Relaxed structures from a DFT study of Mg on In's site at the In core of the 30° Shockley partial in InP (F-43m)

They can include metastable forms and reference structures, such as a clean host or a free molecule. Learned potentials proposed many of the starting structures, and made any amorphous part.

The defect in the dipole's cell (In287MgP288, charge +3), relaxed in r2SCAN:
576
Lattice="22.3452 -20.4671 0.9988 21.172 20.4671 -0.9253 0 0 16.707" pbc="T T T"
P 13.007 9.777 -0.395
In 15.432 10.622 -0.279
In 29.91 10.641 -0.339
P 15.461 13.195 -0.27
P 17.896 6.387 -0.218
P 25.147 6.376 -0.173
In 20.313 7.226 -0.178
In 27.546 7.235 -0.218
P 20.284 9.782 -0.208
P 27.513 9.783 -0.249
In 22.698 10.627 -0.199
P 22.698 13.184 -0.175
In 17.89 14.035 -0.19
In 25.105 14.034 -0.205
P 22.811 2.967 -0.081
In 17.969 3.835 -0.14
In 25.206 3.825 -0.091
P 17.954 16.601 -0.112
P 25.127 16.589 -0.132
In 20.387 17.467 -0.084
In 15.863 0.44 0.046
P 13.525 -0.48 0.143
P 27.803 -0.453 0.093
P 20.554 -0.429 0.061
In 22.957 0.417 0.062
In 30.147 0.487 0.08
P 18.302 -3.827 0.21
P 25.58 -3.844 0.227
In 20.708 -2.981 0.184
In 13.55 -3.034 0.292
In 27.993 -3.008 0.284
P 30.522 -7.25 0.411
P 32.967 -3.78 0.418
In 11.177 -6.563 0.476
In 32.941 -6.379 0.509
P 11.227 -4.05 0.488
P 8.739 -7.287 0.613
In 6.346 -3.01 0.727
In 35.418 -3.021 0.791
P 6.386 -0.447 0.86
In 4.054 0.465 0.972
P 35.684 -0.447 1.099
P 42.914 -0.437 1.063
In 40.525 0.437 1.113
P 4.406 2.998 1.228
In 6.861 3.824 1.298
In 35.969 3.94 1.436
P 6.92 6.38 1.42
P 35.979 6.47 1.538
P 9.972 -0.638 1.626
In 33.546 0.717 1.629
In 9.36 7.186 1.623
P 11.893 2.916 1.72
P 33.575 3.173 1.721
P 31.134 9.836 1.732
In 11.793 10.64 1.676
P 14.246 6.376 1.773
In 31.163 7.295 1.769
P 16.653 9.785 1.82
In 26.311 10.631 1.848
In 14.303 3.818 1.853
P 21.527 6.377 1.918
P 28.771 6.399 1.857
In 16.668 7.223 1.858
In 23.935 7.225 1.915
P 23.905 9.78 1.887
In 19.074 10.627 1.878
P 19.091 13.189 1.899
P 26.305 13.184 1.87
In 21.509 14.04 1.921
P 19.187 2.976 1.971
P 26.425 2.97 1.998
In 21.595 3.823 1.996
In 28.808 3.849 1.979
P 21.563 16.6 1.999
In 23.978 17.466 1.981
In 12.243 0.405 2.145
In 21.945 -16.614 2.22
P 16.958 -0.425 2.195
P 24.19 -0.444 2.157
P 31.405 -0.428 2.195
In 19.358 0.428 2.155
In 26.576 0.425 2.163
P 19.525 -17.478 2.256
P 22.006 -14.059 2.318
In 24.426 -13.211 2.332
In 21.998 -6.39 2.346
P 21.934 -3.835 2.277
In 17.107 -2.977 2.304
In 24.343 -2.996 2.298
In 17.215 -13.167 2.374
P 24.446 -10.652 2.37
P 17.208 -10.622 2.412
In 19.618 -9.782 2.367
In 26.868 -9.815 2.423
P 19.588 -7.23 2.357
P 26.861 -7.25 2.399
In 14.755 -6.396 2.442
P 14.713 -3.842 2.406
P 29.25 -3.842 2.395
In 29.281 -6.415 2.481
In 9.961 -3.102 2.47
In 31.669 -2.995 2.458
P 31.725 -10.702 2.572
In 12.374 -9.803 2.562
P 12.359 -7.259 2.601
P 34.16 -7.243 2.62
In 7.534 -6.438 2.71
In 36.594 -6.427 2.812
P 7.558 -3.888 2.766
In 7.817 0.424 2.793
P 36.647 -3.85 2.882
In 39.095 -3.013 2.976
P 2.958 -0.441 3.076
In 0.574 0.436 3.118
P 39.288 -0.448 3.178
In 36.942 0.497 3.215
P 8.134 2.923 3.371
P 37.1 3.029 3.519
In 34.738 7.288 3.642
In 10.593 3.713 3.748
P 10.584 6.299 3.734
Mg 32.345 3.944 3.811
P 32.371 6.429 3.799
In 13.001 7.196 3.843
P 13.006 9.774 3.783
In 29.928 10.663 3.834
In 27.555 7.244 3.946
P 27.528 9.796 3.927
In 15.431 10.621 3.899
P 15.457 13.192 3.908
P 15.529 2.968 3.979
P 30.045 3.02 4.041
In 17.953 3.817 4.042
P 17.889 6.375 3.96
P 25.155 6.38 4.002
In 20.306 7.222 3.999
P 20.286 9.781 3.969
In 22.7 10.632 3.977
P 22.713 13.193 4.001
In 17.884 14.032 3.987
In 25.124 14.052 3.971
P 25.186 16.613 4.044
P 22.819 2.97 4.094
In 25.213 3.828 4.079
P 17.942 16.597 4.063
In 20.37 17.458 4.094
P 20.597 -0.435 4.233
In 15.667 0.424 4.245
In 22.987 0.422 4.236
In 30.122 0.513 4.241
P 23.129 -17.477 4.305
In 25.555 -16.616 4.322
P 27.791 -0.465 4.267
In 18.346 -16.595 4.355
P 25.626 -14.06 4.424
P 18.396 -14.044 4.449
In 20.81 -13.195 4.412
P 23.211 -7.241 4.441
In 18.382 -6.387 4.448
P 18.324 -3.835 4.385
P 25.572 -3.85 4.403
In 20.724 -2.987 4.361
P 13.226 -0.435 4.37
In 28.053 -13.223 4.499
P 28.086 -10.659 4.522
P 20.817 -10.64 4.453
In 16.007 -9.785 4.513
In 23.233 -9.798 4.455
P 15.98 -7.238 4.512
In 25.628 -6.41 4.476
In 13.478 -2.984 4.473
In 27.986 -3.015 4.457
P 13.61 -10.643 4.607
In 30.513 -9.827 4.641
P 30.523 -7.247 4.588
P 32.968 -3.777 4.592
In 11.114 -6.352 4.662
In 32.942 -6.376 4.683
P 11.059 -3.764 4.681
P 8.734 -7.255 4.791
In 6.433 -3.003 4.896
In 35.417 -3.014 4.965
P 6.724 -0.443 4.986
In 4.279 0.424 5.117
P 42.863 -0.446 5.245
P 35.681 -0.439 5.271
In 40.49 0.442 5.289
P 4.442 2.977 5.395
In 6.884 3.807 5.455
In 35.953 3.943 5.641
P 6.931 6.37 5.583
P 35.977 6.473 5.71
In 9.363 7.188 5.792
In 33.546 0.71 5.857
P 11.843 2.882 5.927
P 33.551 3.16 5.881
In 31.163 7.29 5.855
P 31.134 9.832 5.91
In 11.794 10.644 5.852
In 14.276 3.788 6.042
P 14.232 6.353 5.954
P 28.77 6.402 6.03
In 16.657 7.211 6.034
P 16.649 9.776 5.996
In 26.309 10.626 6.019
P 19.192 2.975 6.144
In 28.787 3.85 6.073
P 21.528 6.377 6.093
In 23.936 7.224 6.086
P 23.903 9.777 6.063
In 19.071 10.623 6.053
P 19.091 13.186 6.073
P 26.298 13.177 6.051
In 21.51 14.04 6.093
In 23.982 17.475 6.14
P 26.412 2.968 6.182
In 21.598 3.824 6.169
P 21.567 16.601 6.167
P 16.976 -0.435 6.293
P 24.187 -0.445 6.346
In 19.369 0.427 6.291
In 26.573 0.423 6.334
P 19.519 -17.476 6.429
In 21.937 -16.609 6.398
P 31.394 -0.438 6.356
P 22.002 -14.055 6.494
In 24.42 -13.202 6.51
P 24.444 -10.645 6.546
In 19.618 -9.782 6.548
P 19.586 -7.23 6.541
In 21.998 -6.391 6.527
P 14.713 -3.852 6.532
P 21.934 -3.836 6.463
In 17.105 -2.985 6.46
In 24.342 -2.998 6.476
In 17.214 -13.168 6.55
P 17.208 -10.622 6.597
In 26.867 -9.812 6.603
P 26.86 -7.249 6.576
In 14.76 -6.404 6.597
P 29.248 -3.844 6.57
In 31.668 -3 6.632
In 12.107 0.399 6.565
P 31.727 -10.7 6.746
In 12.372 -9.811 6.682
P 12.361 -7.268 6.688
In 29.28 -6.416 6.658
P 34.16 -7.24 6.796
In 7.528 -6.451 6.9
In 9.927 -3.102 6.91
In 36.593 -6.424 6.989
P 7.528 -3.906 6.987
P 36.646 -3.846 7.058
In 39.096 -3.015 7.156
P 2.982 -0.429 7.17
In 0.588 0.437 7.244
In 7.678 0.44 7.218
P 39.289 -0.452 7.367
In 36.944 0.487 7.387
P 8.091 2.959 7.572
P 9.931 -0.63 7.735
P 37.119 3.018 7.693
In 34.769 7.318 7.81
In 10.562 3.734 7.943
P 10.575 6.313 7.912
In 32.33 3.967 7.969
P 32.359 6.492 7.967
In 12.997 7.2 8.02
P 13.007 9.777 7.958
In 29.911 10.639 8.007
P 17.896 6.387 8.135
In 27.545 7.236 8.112
P 20.284 9.782 8.145
P 27.513 9.784 8.104
In 15.432 10.622 8.074
P 15.461 13.195 8.083
In 25.105 14.034 8.147
P 15.558 2.973 8.153
P 29.998 3.012 8.191
In 17.969 3.835 8.213
P 25.146 6.376 8.18
In 20.313 7.226 8.174
In 22.698 10.627 8.152
P 22.698 13.184 8.178
In 17.89 14.035 8.163
P 17.954 16.601 8.239
P 25.127 16.589 8.222
P 22.807 2.966 8.274
In 25.199 3.826 8.257
In 20.387 17.467 8.269
P 27.799 -0.455 8.441
P 20.553 -0.43 8.415
In 15.863 0.44 8.399
In 22.956 0.416 8.414
In 30.143 0.484 8.41
P 23.136 -17.478 8.472
In 18.36 -16.595 8.534
In 25.564 -16.619 8.481
In 20.707 -2.982 8.537
P 13.524 -0.481 8.497
P 25.63 -14.062 8.59
P 18.399 -14.045 8.625
In 20.813 -13.194 8.591
P 20.821 -10.641 8.631
In 23.236 -9.798 8.635
P 23.217 -7.241 8.619
In 18.368 -6.381 8.626
P 18.301 -3.827 8.564
P 25.578 -3.845 8.58
In 13.55 -3.034 8.645
In 27.991 -3.01 8.632
In 28.061 -13.235 8.667
P 28.088 -10.667 8.697
In 15.99 -9.777 8.688
P 15.959 -7.226 8.693
In 25.632 -6.406 8.653
P 13.577 -10.606 8.783
In 30.514 -9.831 8.817
P 30.522 -7.25 8.765
In 11.177 -6.563 8.828
P 11.227 -4.05 8.842
P 32.965 -3.779 8.768
In 32.94 -6.379 8.861
P 8.74 -7.288 8.968
In 6.347 -3.01 9.081
In 35.414 -3.018 9.142
P 6.386 -0.447 9.213
In 4.054 0.465 9.325
P 35.678 -0.437 9.447
P 42.915 -0.437 9.416
In 40.526 0.437 9.462
P 4.407 2.998 9.581
In 6.862 3.824 9.651
In 35.985 3.951 9.797
P 6.92 6.38 9.773
P 35.98 6.476 9.879
P 9.971 -0.638 9.98
In 33.539 0.697 10.01
In 9.36 7.186 9.977
In 11.794 10.641 10.03
P 11.893 2.916 10.073
P 33.563 3.174 10.07
P 14.246 6.377 10.126
In 31.142 7.3 10.069
P 31.135 9.837 10.088
In 14.303 3.818 10.206
P 28.76 6.408 10.207
In 16.668 7.223 10.211
P 16.653 9.785 10.173
P 23.904 9.781 10.241
In 19.074 10.627 10.231
In 26.309 10.632 10.198
P 26.304 13.185 10.223
P 19.186 2.975 10.325
In 28.786 3.865 10.275
P 21.526 6.377 10.272
In 23.934 7.227 10.265
P 19.091 13.189 10.252
In 21.509 14.04 10.274
In 23.978 17.466 10.334
P 26.418 2.968 10.353
In 21.593 3.824 10.351
P 21.563 16.6 10.352
P 16.958 -0.426 10.549
P 24.19 -0.444 10.511
P 31.394 -0.435 10.541
In 12.243 0.405 10.498
In 19.358 0.427 10.509
In 26.576 0.422 10.509
P 19.53 -17.479 10.607
In 21.949 -16.614 10.573
P 21.934 -3.835 10.631
P 22.007 -14.058 10.67
In 17.223 -13.165 10.723
In 24.427 -13.211 10.685
P 24.447 -10.651 10.724
In 19.619 -9.781 10.72
P 19.587 -7.23 10.71
In 21.998 -6.39 10.699
P 29.248 -3.84 10.748
In 17.106 -2.978 10.657
In 24.343 -2.997 10.651
P 17.207 -10.621 10.764
In 26.868 -9.814 10.776
P 26.86 -7.249 10.753
In 14.755 -6.396 10.794
In 29.281 -6.414 10.834
P 14.713 -3.843 10.76
In 9.961 -3.102 10.823
In 31.67 -3.007 10.812
P 31.725 -10.701 10.926
In 12.376 -9.804 10.907
P 12.358 -7.261 10.954
P 34.161 -7.241 10.972
In 7.534 -6.438 11.062
P 7.558 -3.887 11.12
In 7.817 0.424 11.147
In 36.594 -6.425 11.164
P 36.646 -3.846 11.232
In 39.096 -3.016 11.329
P 2.958 -0.441 11.43
P 39.292 -0.45 11.531
In 0.574 0.436 11.471
In 36.949 0.492 11.561
P 8.134 2.923 11.725
P 37.111 3.024 11.867
In 34.783 7.29 11.994
In 10.593 3.713 12.101
P 10.584 6.299 12.087
P 13.006 9.774 12.136
In 32.317 3.978 12.172
P 32.362 6.495 12.154
In 13.001 7.196 12.197
In 29.924 10.664 12.186
P 15.528 2.968 12.333
P 17.889 6.375 12.313
In 27.546 7.25 12.299
P 20.285 9.782 12.323
P 27.524 9.799 12.28
In 15.431 10.621 12.252
In 22.699 10.633 12.331
P 15.457 13.193 12.26
In 17.885 14.031 12.34
In 25.123 14.052 12.324
P 22.819 2.97 12.448
P 29.995 3.009 12.377
In 17.952 3.817 12.396
In 25.21 3.832 12.434
P 25.152 6.382 12.356
In 20.306 7.223 12.353
P 22.713 13.193 12.355
P 17.942 16.596 12.416
P 25.186 16.613 12.398
In 20.371 17.458 12.447
P 27.792 -0.455 12.622
P 20.597 -0.435 12.587
In 15.667 0.424 12.599
In 22.987 0.422 12.59
In 30.137 0.48 12.602
P 23.132 -17.477 12.658
In 18.36 -16.592 12.706
In 25.557 -16.616 12.675
P 18.324 -3.836 12.739
In 20.724 -2.987 12.715
P 13.226 -0.435 12.723
P 25.627 -14.06 12.778
P 18.397 -14.042 12.802
In 20.814 -13.193 12.765
P 20.818 -10.638 12.807
In 23.234 -9.796 12.808
P 23.213 -7.239 12.795
In 18.381 -6.388 12.802
In 25.63 -6.407 12.83
P 25.575 -3.845 12.757
In 13.478 -2.985 12.826
In 27.99 -3.012 12.812
In 28.054 -13.222 12.853
P 28.087 -10.658 12.876
In 16.006 -9.787 12.866
P 15.978 -7.24 12.865
P 30.523 -7.246 12.941
P 32.969 -3.777 12.946
P 13.603 -10.645 12.961
In 30.514 -9.826 12.994
In 11.114 -6.353 13.016
In 32.943 -6.378 13.038
P 11.058 -3.765 13.034
P 8.734 -7.255 13.144
In 6.432 -3.002 13.249
In 35.42 -3.018 13.32
P 6.723 -0.442 13.339
In 4.279 0.424 13.471
P 35.695 -0.439 13.627
P 42.864 -0.447 13.599
In 40.492 0.442 13.643
P 4.442 2.977 13.749
In 6.884 3.807 13.809
P 6.931 6.37 13.936
In 35.991 3.951 13.987
P 35.982 6.476 14.074
In 9.364 7.187 14.145
In 33.549 0.693 14.176
P 33.57 3.171 14.241
In 11.794 10.643 14.206
P 11.843 2.882 14.281
P 14.232 6.353 14.308
In 31.142 7.302 14.264
P 16.648 9.776 14.349
P 31.134 9.837 14.262
In 14.275 3.788 14.396
P 21.528 6.377 14.447
P 28.759 6.408 14.386
In 16.657 7.211 14.388
In 23.935 7.225 14.443
P 23.902 9.778 14.417
In 19.07 10.623 14.407
In 26.307 10.626 14.376
P 19.091 13.187 14.428
P 26.298 13.178 14.405
In 21.509 14.04 14.447
P 19.192 2.975 14.497
P 26.419 2.968 14.532
In 21.599 3.824 14.524
In 28.787 3.866 14.471
P 21.566 16.601 14.521
In 23.982 17.475 14.494
P 16.976 -0.435 14.646
In 19.369 0.427 14.645
P 24.189 -0.443 14.7
P 31.402 -0.433 14.721
In 26.576 0.423 14.698
P 19.524 -17.476 14.781
In 21.942 -16.608 14.751
P 22.003 -14.054 14.848
P 21.935 -3.835 14.817
In 17.105 -2.985 14.814
In 24.344 -2.996 14.831
In 17.225 -13.165 14.906
In 24.421 -13.201 14.863
P 24.445 -10.644 14.9
In 19.619 -9.781 14.902
P 19.587 -7.229 14.895
P 26.861 -7.246 14.93
In 21.998 -6.39 14.881
P 14.713 -3.852 14.886
P 29.25 -3.839 14.926
In 12.107 0.399 14.919
P 17.207 -10.62 14.952
In 12.376 -9.811 15.044
In 26.868 -9.811 14.956
P 12.361 -7.268 15.042
In 14.76 -6.404 14.952
In 29.282 -6.414 15.012
In 31.672 -3.007 14.99
P 31.727 -10.701 15.1
P 34.161 -7.24 15.15
In 7.527 -6.45 15.254
In 36.594 -6.425 15.342
P 7.527 -3.905 15.34
In 9.927 -3.101 15.263
P 36.648 -3.847 15.412
In 39.098 -3.018 15.51
P 2.982 -0.429 15.524
In 0.588 0.437 15.599
In 7.678 0.441 15.572
P 39.294 -0.454 15.721
In 36.95 0.485 15.757
P 8.09 2.959 15.926
P 37.126 3.015 16.044
P 9.931 -0.63 16.088
In 34.772 7.318 16.183
In 10.562 3.733 16.297
P 10.575 6.313 16.266
P 32.362 6.494 16.339
In 32.338 3.97 16.369
In 12.997 7.2 16.373
P 15.558 2.973 16.506
P 30.003 3.016 16.562
P 23.135 -17.477 16.827
In 25.564 -16.619 16.836
In 18.366 -16.594 16.885
P 25.63 -14.062 16.944
In 20.813 -13.194 16.945
P 18.399 -14.045 16.982
In 28.06 -13.235 17.02
P 20.822 -10.64 16.984
In 15.991 -9.776 17.046
In 23.237 -9.797 16.988
P 15.96 -7.226 17.047
P 23.217 -7.24 16.972
In 18.368 -6.381 16.98
In 25.633 -6.405 17.007
P 28.088 -10.667 17.05
P 13.578 -10.605 17.142
In 30.514 -9.831 17.17
